DFT results

CaNi3AlB in P6/mmm / DFT (r2SCAN) / plasma energy: 3.32 eV / RMS Fermi velocity: 3.41 ×10⁵ m/s / ρ·λ: 18.2 ×10⁻¹⁶ Ω m² / minimum plasma frequency: 2.81 eV / plasma frequency along the direction where it is highest: 4.14 eV / ρλ along the most favorable axis: 16.4 ×10⁻¹⁶ Ω m²
Ti2Cr4Zn3C3 in C2/c / DFT (r2SCAN) / plasma energy: 1.21 eV / RMS Fermi velocity: 1.70 ×10⁵ m/s / ρ·λ: 66.8 ×10⁻¹⁶ Ω m² / minimum plasma frequency: 1.06 eV / plasma frequency along the direction where it is highest: 1.35 eV / ρλ along the most favorable axis: 59.0 ×10⁻¹⁶ Ω m²
Li2ScNpS4 in P2/m / DFT (r2SCAN) / plasma energy: 0.30 eV / RMS Fermi velocity: 1.89 ×10⁵ m/s / minimum plasma frequency: 0.16 eV / plasma frequency along the direction where it is highest: 0.44 eV / ρλ along the most favorable axis: 571 ×10⁻¹⁶ Ω m² / spin polarization of the current: 100 %
ScCo3Ge2 in P6/mmm / DFT (r2SCAN) / plasma energy: 3.11 eV / RMS Fermi velocity: 3.36 ×10⁵ m/s / ρ·λ: 18.5 ×10⁻¹⁶ Ω m² / minimum plasma frequency: 2.64 eV / plasma frequency along the direction where it is highest: 3.87 eV / ρλ along the most favorable axis: 12.8 ×10⁻¹⁶ Ω m²
Cr3Ni12In in P4/mmm / DFT (r2SCAN) / plasma energy: 2.78 eV / RMS Fermi velocity: 1.87 ×10⁵ m/s / ρ·λ: 14.5 ×10⁻¹⁶ Ω m² / minimum plasma frequency: 2.17 eV / plasma frequency along the direction where it is highest: 3.04 eV / ρλ along the most favorable axis: 11.8 ×10⁻¹⁶ Ω m²
antiperovskite Lu3InN in Pm-3m / DFT (r2SCAN) / plasma energy: 3.37 eV / RMS Fermi velocity: 4.87 ×10⁵ m/s / ρ·λ: 21.2 ×10⁻¹⁶ Ω m²
MnNb4S8 in P6_3/mmc / DFT (r2SCAN) / plasma energy: 1.88 eV / RMS Fermi velocity: 2.53 ×10⁵ m/s / ρ·λ: 38.6 ×10⁻¹⁶ Ω m² / minimum plasma frequency: 1.23 eV / plasma frequency along the direction where it is highest: 2.14 eV / ρλ along the most favorable axis: 30.4 ×10⁻¹⁶ Ω m²
Sr2RhAg2 in C2/m / DFT (r2SCAN) / plasma energy: 3.01 eV / RMS Fermi velocity: 4.76 ×10⁵ m/s / ρ·λ: 27.7 ×10⁻¹⁶ Ω m² / minimum plasma frequency: 2.37 eV / plasma frequency along the direction where it is highest: 3.76 eV / ρλ along the most favorable axis: 18.3 ×10⁻¹⁶ Ω m²
Sc2Ir3Zn in P-3m1 / DFT (r2SCAN) / plasma energy: 5.99 eV / RMS Fermi velocity: 8.54 ×10⁵ m/s / ρ·λ: 12.1 ×10⁻¹⁶ Ω m²
HfNi5Si in P4/mmm / DFT (r2SCAN) / plasma energy: 2.79 eV / RMS Fermi velocity: 3.91 ×10⁵ m/s / ρ·λ: 31.1 ×10⁻¹⁶ Ω m² / minimum plasma frequency: 2.65 eV / plasma frequency along the direction where it is highest: 2.85 eV / ρλ along the most favorable axis: 30.6 ×10⁻¹⁶ Ω m²
Mg2ZnAl2 in P4/mbm / DFT (r2SCAN) / plasma energy: 6.19 eV / RMS Fermi velocity: 9.60 ×10⁵ m/s / ρ·λ: 13.2 ×10⁻¹⁶ Ω m² / minimum plasma frequency: 5.70 eV / plasma frequency along the direction where it is highest: 7.07 eV / ρλ along the most favorable axis: 10.7 ×10⁻¹⁶ Ω m²
GdIrGe2 in Immm / DFT (r2SCAN) / plasma energy: 3.10 eV / RMS Fermi velocity: 4.90 ×10⁵ m/s / ρ·λ: 26.4 ×10⁻¹⁶ Ω m² / minimum plasma frequency: 2.13 eV / plasma frequency along the direction where it is highest: 4.40 eV / ρλ along the most favorable axis: 13.4 ×10⁻¹⁶ Ω m²
ThRhH6 in R-3m / DFT (r2SCAN) / plasma energy: 3.57 eV / RMS Fermi velocity: 4.13 ×10⁵ m/s / ρ·λ: 16.4 ×10⁻¹⁶ Ω m² / minimum plasma frequency: 3.31 eV / plasma frequency along the direction where it is highest: 3.68 eV / ρλ along the most favorable axis: 15.3 ×10⁻¹⁶ Ω m²
SrRu2Sn2B in P4/mmm / DFT (r2SCAN) / plasma energy: 3.13 eV / RMS Fermi velocity: 4.74 ×10⁵ m/s / ρ·λ: 26.2 ×10⁻¹⁶ Ω m² / minimum plasma frequency: 2.94 eV / plasma frequency along the direction where it is highest: 3.49 eV / ρλ along the most favorable axis: 22.6 ×10⁻¹⁶ Ω m²
MgZr2TiC in P4/mmm / DFT (r2SCAN) / plasma energy: 1.62 eV / RMS Fermi velocity: 2.51 ×10⁵ m/s / ρ·λ: 52.2 ×10⁻¹⁶ Ω m² / minimum plasma frequency: 1.35 eV / plasma frequency along the direction where it is highest: 1.74 eV / ρλ along the most favorable axis: 49.2 ×10⁻¹⁶ Ω m²
Hf8C4N in R-3m / DFT (r2SCAN) / plasma energy: 2.73 eV / RMS Fermi velocity: 3.32 ×10⁵ m/s / ρ·λ: 23.9 ×10⁻¹⁶ Ω m² / minimum plasma frequency: 1.79 eV / plasma frequency along the direction where it is highest: 3.10 eV / ρλ along the most favorable axis: 19.1 ×10⁻¹⁶ Ω m²
BiNiSe in P213 / DFT (r2SCAN) / plasma energy: 2.75 eV / RMS Fermi velocity: 3.29 ×10⁵ m/s / ρ·λ: 23.8 ×10⁻¹⁶ Ω m²
Ni5Pt3 in P4/mmm / DFT (r2SCAN) / plasma energy: 6.58 eV / RMS Fermi velocity: 4.32 ×10⁵ m/s / ρ·λ: 6.41 ×10⁻¹⁶ Ω m² / minimum plasma frequency: 5.78 eV / plasma frequency along the direction where it is highest: 6.95 eV / ρλ along the most favorable axis: 5.64 ×10⁻¹⁶ Ω m²
PdSnAs2 in C2/m / DFT (r2SCAN) / plasma energy: 5.34 eV / RMS Fermi velocity: 8.59 ×10⁵ m/s / ρ·λ: 16.0 ×10⁻¹⁶ Ω m² / minimum plasma frequency: 3.59 eV / plasma frequency along the direction where it is highest: 6.12 eV / ρλ along the most favorable axis: 12.6 ×10⁻¹⁶ Ω m²
WPd12Zn3 in P4/mmm / DFT (r2SCAN) / plasma energy: 3.35 eV / RMS Fermi velocity: 3.07 ×10⁵ m/s / ρ·λ: 16.5 ×10⁻¹⁶ Ω m² / minimum plasma frequency: 2.04 eV / plasma frequency along the direction where it is highest: 3.85 eV / ρλ along the most favorable axis: 13.4 ×10⁻¹⁶ Ω m²
Y6CrSb2 in P-62m / r2SCAN+rVV10 / plasma energy: 1.95 eV / RMS Fermi velocity: 2.79 ×10⁵ m/s / ρ·λ: 38.4 ×10⁻¹⁶ Ω m² / minimum plasma frequency: 1.56 eV / plasma frequency along the direction where it is highest: 2.55 eV / ρλ along the most favorable axis: 20.6 ×10⁻¹⁶ Ω m²
Sr2Ni3AgSb4 in P-4m2 / DFT (r2SCAN) / plasma energy: 3.78 eV / RMS Fermi velocity: 5.27 ×10⁵ m/s / ρ·λ: 19.2 ×10⁻¹⁶ Ω m² / minimum plasma frequency: 3.21 eV / plasma frequency along the direction where it is highest: 4.04 eV / ρλ along the most favorable axis: 16.7 ×10⁻¹⁶ Ω m²
HfZn in Pm-3m / DFT (r2SCAN) / plasma energy: 2.80 eV / RMS Fermi velocity: 4.77 ×10⁵ m/s / ρ·λ: 31.2 ×10⁻¹⁶ Ω m²
SrYCu2 in Amm2 / DFT (r2SCAN) / plasma energy: 3.43 eV / RMS Fermi velocity: 3.93 ×10⁵ m/s / ρ·λ: 17.8 ×10⁻¹⁶ Ω m² / minimum plasma frequency: 3.21 eV / plasma frequency along the direction where it is highest: 3.70 eV / ρλ along the most favorable axis: 16.3 ×10⁻¹⁶ Ω m²
V3Ru4Ge in Pmmm / DFT (r2SCAN) / plasma energy: 3.78 eV / RMS Fermi velocity: 2.87 ×10⁵ m/s / ρ·λ: 11.4 ×10⁻¹⁶ Ω m² / minimum plasma frequency: 2.29 eV / plasma frequency along the direction where it is highest: 4.37 eV / ρλ along the most favorable axis: 8.84 ×10⁻¹⁶ Ω m²
RhPdAl in I4mm / DFT (r2SCAN) / plasma energy: 6.11 eV / RMS Fermi velocity: 6.52 ×10⁵ m/s / ρ·λ: 8.78 ×10⁻¹⁶ Ω m² / minimum plasma frequency: 5.64 eV / plasma frequency along the direction where it is highest: 6.32 eV / ρλ along the most favorable axis: 8.24 ×10⁻¹⁶ Ω m²
Mn2CrSe4 in P-1 / DFT (r2SCAN) / plasma energy: 1.26 eV / RMS Fermi velocity: 2.79 ×10⁵ m/s / ρ·λ: 91.9 ×10⁻¹⁶ Ω m² / minimum plasma frequency: 0.68 eV / plasma frequency along the direction where it is highest: 1.74 eV / ρλ along the most favorable axis: 49.1 ×10⁻¹⁶ Ω m²
HfPt2Zn in Fm-3m / DFT (r2SCAN) / plasma energy: 6.66 eV / RMS Fermi velocity: 8.03 ×10⁵ m/s / ρ·λ: 9.12 ×10⁻¹⁶ Ω m²
Hf3Rh4Cu in Pmmm / DFT (r2SCAN) / plasma energy: 4.18 eV / RMS Fermi velocity: 6.20 ×10⁵ m/s / ρ·λ: 17.9 ×10⁻¹⁶ Ω m² / minimum plasma frequency: 3.36 eV / plasma frequency along the direction where it is highest: 5.37 eV / ρλ along the most favorable axis: 10.8 ×10⁻¹⁶ Ω m²
Zr3Bi in P2_1/m / DFT (r2SCAN) / plasma energy: 2.66 eV / RMS Fermi velocity: 2.83 ×10⁵ m/s / ρ·λ: 20.9 ×10⁻¹⁶ Ω m² / minimum plasma frequency: 1.96 eV / plasma frequency along the direction where it is highest: 2.97 eV / ρλ along the most favorable axis: 16.8 ×10⁻¹⁶ Ω m²
Sc6RhBi2 in P-62m / DFT (r2SCAN) / plasma energy: 1.91 eV / RMS Fermi velocity: 2.45 ×10⁵ m/s / ρ·λ: 35.0 ×10⁻¹⁶ Ω m² / minimum plasma frequency: 1.37 eV / plasma frequency along the direction where it is highest: 2.69 eV / ρλ along the most favorable axis: 18.4 ×10⁻¹⁶ Ω m²
ScNiBC in P4/nmm / DFT (r2SCAN) / plasma energy: 2.82 eV / RMS Fermi velocity: 4.36 ×10⁵ m/s / ρ·λ: 29.1 ×10⁻¹⁶ Ω m² / minimum plasma frequency: 2.54 eV / plasma frequency along the direction where it is highest: 3.32 eV / ρλ along the most favorable axis: 21.5 ×10⁻¹⁶ Ω m²